DFT results

At the DD-PBE0 on HSE06 geometries level, interstitial Ti in diamond cubic Si [Fd-3m] (charge +1, spin 3/2, about Td symmetry, nucleus: Si with 4 Si at 2.33 to 2.36 Å, 4.8 Å from the atom with the most spin, mean of 4 alike) (remark: the isotropic part lacks core polarization) shows an A<sub>iso</sub>(²⁹Si) of -8.88 MHz and a ²⁹Si anisotropic hyperfine parameter b (with A∥ = a + 2b) of -0.34 MHz.